Computed values

rMS-RPBEl predicts that a nanosheet of ordered W0.25Mo0.75SeTe (remark: doubtful) has an ionization potential of 5.38 eV.

DFT-HSE06 predicts that a (11-20)-oriented rhombohedral ordered PbSe0.4Te0.6 surface (R-3m) (thickness t = 6.7 Å) has an ionization potential of 4.69 eV.

DFT-r2SCAN predicts that the (11-20) surface of CdHgSeTe (R3m) (6.7 Å film) has an ionization potential of 5.49 eV.

TASK predicts that a (110)-oriented orthorhombic Ir2NbSb2Y surface (Pmn21) (thickness t = 8.0 Å) has an ionization potential of 3.42 eV.

DFT-PBEsol predicts that a (010)-oriented orthorhombic AgCs2S4V surface (Fddd) (thickness t = 17.4 Å) has an ionization potential of 4.50 eV.

r2SCAN+D3(BJ) predicts that a sheet of HfSSe (C2/c) (1 layer) has an ionization potential of 6.22 eV.

PBEsol+U predicts that a (100)-oriented orthorhombic CoF3Na surface (Pnma) (thickness t = 5.6 Å) (remark: not the ground state) has an ionization potential of 5.46 eV.

DFT-PBEsol predicts that a (010)-oriented monoclinic FeSbSe surface (P21/c) (thickness t = 12.1 Å) has an ionization potential of 4.76 eV.

DFT-HSE06 predicts that a (100)-oriented tetragonal H4K2Pt surface (P42/mnm) (thickness t = 5.6 Å) has an ionization potential of 5.46 eV.

HISS+SOC gives a (100)-oriented monoclinic Bi2O2Se surface (C2/c) (thickness t = 4.1 Å) an ionization potential of 5.44 eV. Experimentally, Bi2O2Se (I4/mmm) has an ionisation energy of 5.1 eV (n-type, valence band level).

DFT-PBEsol predicts that a (010)-oriented monoclinic ordered Al0.8Ga0.2P0.6As0.4 surface (Cm) (thickness t = 3.9 Å) has an ionization potential of 5.80 eV.

DFT-HSE06 predicts that the (100) surface of Rb4OBr2 (I4/mmm) (13.5 Å film) has an ionization potential of 2.96 eV.

HISS gives a (010) film of AgCo2NiF8 (about 10 Å thick (on the ordered crystal's own axes)) (remark: not the ground state) an ionization potential of 7.51 eV.

HLE16 predicts that a nanosheet of monoclinic Ga2InTe3 (Cm) (1-layer) has an ionization potential of 6.43 eV.

N12-SX gives a (111)-oriented cubic Ba2H6Os surface (Fm-3m) (thickness t = 9.2 Å) an ionization potential of 2.99 eV.

TASK predicts that a (001)-oriented orthorhombic ordered BaSe0.5Te0.5 surface (Pmmn) (thickness t = 9.6 Å) has an ionization potential of 4.15 eV.

DFT-HSE06 predicts that a (11-20)-oriented trigonal C4SiTaZr2 surface (P3m1) (thickness t = 6.8 Å) has an ionization potential of 3.51 eV.

DFT-r2SCAN gives a neutral iodine vacancy (site 1 of 2) in a sheet of I2Zr (36 atoms per supercell) an ionization potential of 3.99 eV.

DFT-PBEsol gives a (110)-oriented orthorhombic Br3KSr surface (Cmcm) (thickness t = 12.6 Å) an ionization potential of 6.40 eV.

DFT-HSE06 gives the (100) surface of In4GaAs2Sb3 (I-4m2) (4.4 Å film) an ionization potential of 5.03 eV.

mTASK predicts that a (110)-oriented tetragonal H4N2Sr surface (I41/amd) (thickness t = 9.6 Å) has an ionization potential of 4.23 eV.

DFT-r2SCAN gives the (010) surface of TlCdSb (Pnma) (9.9 Å film) an ionization potential of 4.25 eV.

DFT-r2SCAN predicts that the (010) surface of MnTiVS4 (Cm) (6.5 Å film) (remark: doubtful) has an ionization potential of 4.92 eV.

optB88-vdW gives a (010)-oriented monoclinic Ag2S5Sr2Zr surface (C2/m) (thickness t = 5.8 Å) an ionization potential of 4.82 eV.

HISS gives a (100)-oriented tetragonal Al2GaN3 surface (I-4m2) (thickness t = 9.4 Å) an ionization potential of 6.90 eV.

AM05 predicts that the (110) surface of BaPdS2 (Cmcm) (11.3 Å film) has an ionization potential of 3.08 eV.

rev-vdW-DF2 predicts that a nanosheet of monoclinic ordered WS1.5Se0.5 (P21/m) (2-layer stack) has an ionization potential of 5.13 eV.

DFT-HSE06 gives a (11-20)-oriented trigonal ordered GaP0.5Sb0.5 surface (P3m1) (thickness t = 4.1 Å) an ionization potential of 5.77 eV.

HSE06+D3(BJ) gives a sheet of WMo4S5Se5 (Cm) (2 layers) (remark: doubtful) an ionization potential of 5.82 eV.

r2SCAN+SOC gives a (100)-oriented orthorhombic AlAsIn2N2 surface (Imm2) (thickness t = 3.7 Å) an ionization potential of 5.55 eV.

DFT-HSE06 gives a (010)-oriented monoclinic As2Ga3P surface (Cc) (thickness t = 17.8 Å) an ionization potential of 5.43 eV.

SCAN+rVV10 gives a (11-20)-oriented trigonal AsO6SbSr surface (P312) (thickness t = 5.1 Å) an ionization potential of 6.63 eV.